formula & space group & functional & remark & total magnetic moment per atom [μB per atom] \\
\hline
InGaO$_{2}$ & Amm2 & r2SCAN meta-GGA & - & 0.00 \\
Cu$_{17}$Sn$_{16}$ & P$\bar{6}$m2 & r2SCAN meta-GGA & - & 0.00 \\
InC$_{2}$ & P2$_{1}$/c & r2SCAN+rVV10 & - & 0.00 \\
Zr$_{4}$NiSi$_{4}$ & C2/m & r2SCAN meta-GGA & - & 0.00 \\
PdIn2Se4 & C2/c & r2SCAN+rVV10 & - & 0.00 \\
SrCaLu$_{2}$O$_{5}$ & P2$_{1}$/m & r2SCAN meta-GGA & - & 0.00 \\
Hf6MnCo9Si2 & P-3m1 & r2SCAN meta-GGA & the magnetic order is undecided & 0.34 \\
GdIn$_{3}$O$_{6}$ & R3 & r2SCAN meta-GGA & the magnetic order is undecided & 0.70 \\
cubic perovskite RbPbCl3 & Pm-3m & r2SCAN+rVV10 & - & 0.00 \\
NbCo$_{2}$ & I4/mmm & r2SCAN+rVV10 & - & 0.00 \\
NdMn2GeSi & I4mm & r2SCAN meta-GGA & 4f moments left out & 0.00 \\
ScIn5O4 & R-3m & r2SCAN meta-GGA & - & 0.00 \\